DFT results

crystal, symmetry, method, result
Tl3Sc2PaS6, C2/m, r²SCAN+rVV10, average partial charge on thallium by Bader partitioning 0.49 e; average partial charge on scandium by Bader partitioning 1.85 e; average partial charge on protactinium by Bader partitioning 2.21 e; average partial charge on sulfur by Bader partitioning -1.23 e
CaYGa3, Cmcm, DFT (r2SCAN), average partial charge on calcium by Bader partitioning 1.34 e; average partial charge on yttrium by Bader partitioning 1.66 e; average partial charge on gallium by Bader partitioning -1.00 e
BaMg2Ag2Ga2, R-3m, DFT (r2SCAN), average partial charge on barium by Bader partitioning 1.24 e; average partial charge on magnesium by Bader partitioning 1.49 e; average partial charge on silver by Bader partitioning -1.10 e; average partial charge on gallium by Bader partitioning -1.01 e
NdSF, P4/nmm, DFT (r2SCAN), average partial charge on neodymium by Bader partitioning 2.13 e; average partial charge on sulfur by Bader partitioning -1.29 e; average partial charge on fluorine by Bader partitioning -0.84 e
Sr2Ir2CuSi3, Amm2, DFT (r2SCAN), average partial charge on strontium by Bader partitioning 1.36 e; average partial charge on iridium by Bader partitioning -1.39 e; average partial charge on copper by Bader partitioning -0.51 e; average partial charge on silicon by Bader partitioning 0.19 e
Sr2PtCu, Amm2, DFT (r2SCAN), average partial charge on strontium by Bader partitioning 1.30 e; average partial charge on platinum by Bader partitioning -1.74 e; average partial charge on copper by Bader partitioning -0.86 e
LaPdSn3, Cmmm, DFT (r2SCAN), average partial charge on lanthanum by Bader partitioning 1.50 e; average partial charge on palladium by Bader partitioning -0.98 e; average partial charge on tin by Bader partitioning -0.17 e
MoCr2Si, Ama2, DFT (r2SCAN), average partial charge on molybdenum by Bader partitioning -0.01 e; average partial charge on chromium by Bader partitioning 0.41 e; average partial charge on silicon by Bader partitioning -0.80 e